Simulation summary

tetragonal Cu2MoSe4 (I-42m, tetragonal), free-standing 2D crystal, 3 layers
functional: HSE12s
E_vac − E_CBM: 4.36 eV

trigonal ZrTiWTe6 (P312, trigonal)
functional: HSE06 hybrid DFT
theoretical band-gap energy: 0.00 eV

Bi2Te3-type indium sesquitelluride, antimony on the tellurium site (Sb_Te) (6-fold site), 1 in 21
functional: r²SCAN+D3(BJ)
unit-cell edge length a: 4.278 angstrom
lattice constant c: 28.84 angstrom
mean distance between the dopant and its 6 nearest neighbours: 3.084 angstrom
lattice volume change on a per-atom basis: -1.208 %

rock salt scandium monoselenide
functional: DFT-LDA
density of states N(E) averaged over approximately EF ± 0.2 eV: 0.626 states/eV per atom
Fermi velocity averaged over the Fermi surface: 6.416 10⁵ m/s

hexagonal SrPdTe (P63/mmc, hexagonal), neutral palladium vacancy defect (Vac_Pd), 24-atom cell
functional: r2SCAN meta-GGA
average outward displacement of the defect's nearest neighbors: -0.064 angstrom
maximum change in position of a host atom: 0.064 angstrom

fluorite-type AuIn2, (311) surface plane, 9.9 Å film
functional: PET-OMat-S (machine-learned potential)
surface energy σ: 0.62 J/m2

monoclinic TiSn2S2Se4 (Cm, monoclinic), iodine on the selenium site (I_Se) (site 1 of 4), 1 in 12
functional: rVV10
substitutional energy: -0.70 eV

tetragonal FeBiO4 (I41md, tetragonal), (110) surface plane, 4.8 Å film
functional: r2SCAN meta-GGA
surface energy σ: 0.57 J/m2

MgC2 (P42/mnm), In substituting for Mg, 1 in 16
functional: r2SCAN meta-GGA
unit-cell edge length a: 3.930 angstrom
lattice constant c: 4.930 angstrom
mean distance between the dopant and its 2 nearest neighbours: 2.146 angstrom
lattice volume change on a per-atom basis: -0.388 %

monoclinic ordered Mg0.5Zn0.5Sn2O3 (Cm, monoclinic), free-standing 2D crystal, 2 layers
functional: r2SCAN meta-GGA
remark: doubtful
ionization potential (IP): 4.96 eV

tetragonal CoMg3In (P4/mmm, tetragonal)
functional: RPA@r²SCAN
remark: doubtful: the cell and its end members may not have kept one structure
energy of mixing ΔE_mix (reference states: CoIn4 and CoMg4, both in space group Pm-3m): -53.94 meV atom⁻¹

trigonal dihafnium sulfide (P-3m1, trigonal)
functional: r²SCAN+SOC
density of states N(E) averaged over approximately EF ± 0.4 eV: 0.276 states/eV per atom

tetragonal AgZn2GaS4 (I-42m, tetragonal), (100) surface plane, 8.2 Å film
functional: HISS
theoretical smallest direct gap: 3.105 eV

tetragonal TaPd (P4/mmm, tetragonal), (110) surface plane, 3.9 Å film
functional: LDA (VWN)
theoretical band-gap energy: 0.00 eV

monoclinic zirconium disulphide (P21/m, monoclinic), (100) surface plane, 19.2 Å film
functional: DFT (PBEsol)
surface energy σ: 0.27 J/m2

monoclinic CuAuAg3 (C2/c, monoclinic)
functional: r2SCAN meta-GGA
formation energy per atom: 0.01 eV/atom